## fcc calcium metal (Fm-3m), (100) surface plane
r²SCAN+rVV10 results
workfunction: 2.84 eV
measured: Ca (fcc, Fm-3m): work function 2.9 eV